According to HSE06 hybrid DFT, a film with its surfaces parallel to the (110) planes of RhMnHf2 (ca. 9 Å thick) has a density of states within about 0.2 eV of the Fermi level of 0.359 states/eV per atom, a spin polarisation near the Fermi level of -28.96 % and a largest spin moment on one atom of 3.935 μB. According to HSEsol, the ordered Ba0.75Sr0.25(11-20) surface (P-6m2) (4.3 Å thick film) has a density of states within about 0.2 eV of the Fermi level of 1.702 states/eV per atom. According to HSE12s, the CdRb2FCl3(010) surface (Immm) (12.9 Å thick film) has a computed band gap of 4.98 eV. According to r²SCAN+SOC, selenium incorporated on the tellurium sublattice in NiCu3Te4 (P-43m) (substituted fraction x = 1/16) (remark: doubtful: it includes the strain energy of another functional's geometry) has a substitution energy of -0.26 eV. At the BEEF-vdW level, In2Sn7 (P-31m) shows a density of states within about 0.2 eV of the Fermi level of 0.459 states/eV per atom. According to DFT (PBEsol), the PuRb2Cl6(10-10) surface (P-3m1) (18.8 Å thick film) has an electron affinity of 4.85 eV. According to r2SCAN meta-GGA, the Al3NiPt(11-20) surface (P3m1) (6.2 Å thick film) has a work function of 4.77 eV. According to DFT (PBEsol), tellurium incorporated on the chlorine sublattice in Cs4HClBr2 (P2/m) (substituted fraction x = 1/4) has a computed widest gap near the Fermi level of 3.260 eV and a computed gap between filled and empty levels of 0.000 eV. At the r2SCAN meta-GGA level, Ta8B3P (P422) shows a density of states within about 0.4 eV of the Fermi level of 0.394 states/eV per atom and an energy of mixing from Ta2B and Ta2P in the I4/mcm structure of -38.88 meV/atom. At the r²SCAN+rVV10 level, the (101) surface of Hf4NiSn (P4/mcc) (4.2 Å film) shows a density of states within about 0.2 eV of the Fermi level of 0.822 states/eV per atom. According to r2SCAN meta-GGA, a neutral cobalt-on-niobium antisite (next to 12 Co and 4 Nb) in ordered Ta0.25Nb0.75Co2 (P3m1) (36-site supercell, all Δμ = 0 relative to the elemental phases) has a formation energy of 0.19 eV. At the r²SCAN+SOC level, a neutral Cu vacancy (next to 12 Cu) in RhCu7 (Fm-3m) (32-atom cell) (remark: doubtful: the k-mesh, or the interpolation on it, may be too coarse) shows a density of states within about 0.4 eV of the Fermi level of 0.482 states/eV per atom. According to DFT (PBEsol), silicon incorporated on the aluminum sublattice (next to 4 Co and 4 Ni) in Al2Ni3Co (P4mm) (substituted fraction x = 1/8) has a lattice constant a of 2.775 Å, a lattice constant c of 8.619 Å, a mean distance from the doped site to its 8 nearest neighbours of 2.347 Å and a change in volume per atom of -1.074 %. At the HSE06 hybrid DFT level, P substituting for S (site 5 of 8) in Mg3Zn5S8 (P3m1) (1 in 24) (remark: doubtful: it includes the strain energy of another functional's geometry) shows a substitution energy of 3.84 eV. At the HSE06 hybrid DFT level, the ULiN2(001) surface (I4_1/amd) (5.5 Å thick film) (remark: doubtful) shows a computed band gap of 1.73 eV. At the SevenNet-0 (machine-learned potential) level, a neutral nitrogen interstitial in CoV3Hf2 (R-3m) (24-site supercell, all Δμ = 0 relative to the elemental phases) shows a formation energy of -2.23 eV. According to r2SCAN meta-GGA, a neutral hydrogen interstitial in AlCa3Na3Sb4 (P6_3mc) (44-site supercell) (remark: doubtful) has a net spin moment of the cell of 0.499 μB and a largest spin moment on one atom of 0.024 μB. At the r²SCAN+rVV10 level, MoRu2Ni (P4/mmm) shows a density of states within about 0.4 eV of the Fermi level of 0.752 states/eV per atom. According to PET-MAD-S 1.6 (machine-learned potential), the neutral zirconium self-interstitial in Pt2Zr2Sr (I4/mmm) (25-site supercell, all Δμ = 0 relative to the elemental phases) has a formation energy of 2.16 eV. At the MACE-MPA-0 (machine-learned potential) level, Pd11NiTa2Ca2 (I4/mmm) shows a transverse speed of sound in a polycrystal of 2.392 km/s and an elastic Debye temperature of 313.8 K. At the r2SCAN meta-GGA level, a neutral Na-on-Te antisite in NaZr2AsTe2 (R-3m) (24-atom cell, from the pure elements) shows a formation energy of 3.13 eV. According to HSE06 hybrid DFT, the (100) surface of CaMnNiP2 (I-4m2) (5.7 Å film) has a density of states within about 0.2 eV of the Fermi level of 0.238 states/eV per atom, a spin polarisation near the Fermi level of -13.98 % and a largest spin moment on one atom of 3.672 μB. According to HSE06 hybrid DFT, cobalt incorporated on the nickel sublattice in Cu2NiPt (I4/mmm) (substituted fraction x = 1/8) has a density of states within about 0.4 eV of the Fermi level of 0.256 states/eV per atom and a largest spin moment on one atom of 2.631 μB. At the MS-PBEl level, an ultrathin sheet of InSb2Te4 (R-3m) (2-layer stack) shows a computed band gap of 0.00 eV. At the r2SCAN meta-GGA level, a neutral iridium monovacancy in InIrO4 (I4_1md) (24-site supercell, all Δμ = 0 relative to the elemental phases) shows a formation energy of 6.53 eV. According to PET-MAD-S 1.6 (machine-learned potential), SnGa2Au2 (P6_3/mmc) has an elastic constant C44 of 23.02 GPa, a Poisson's ratio (Hill average) of 0.375, a longitudinal speed of sound in a polycrystal of 3.248 km/s, a transverse speed of sound in a polycrystal of 1.450 km/s and an elastic Debye temperature of 178.0 K. At the HSE12 level, Ga2In2Au7 (C2/m) shows a density of states within about 0.4 eV of the Fermi level of 0.227 states/eV per atom. At the v2-sregTM level, Al2Ru5Ta2Ti (P4/mmm) shows a density of states within about 0.4 eV of the Fermi level of 0.399 states/eV per atom. According to DFT (PBEsol), a neutral Sb-on-Ni antisite (site 2 of 3) in Ca2Ni4InSb3 (P-4m2) (30-atom cell) has a density of states within about 0.4 eV of the Fermi level of 0.472 states/eV per atom. According to BLYP, Zn4Mg4SeTe7 (Pmm2) has a hole mass (harmonic mean over directions) of 0.308 m_e. At the r²SCAN+rVV10 level, Mo3SnZr2Se12 (P312) shows a density of states within about 0.4 eV of the Fermi level of 0.435 states/eV per atom, a spin polarisation near the Fermi level of 58.11 % and a largest spin moment on one atom of 1.753 μB. At the AM05+SOC level, silicon incorporated on the aluminum sublattice in AuCu3-type Al3U (substituted fraction x = 1/24) (remark: not the ground state) shows a density of states within about 0.4 eV of the Fermi level of 1.532 states/eV per atom, a largest spin moment on one atom of 1.398 μB and a largest orbital moment on one atom, in size of 1.481 μB.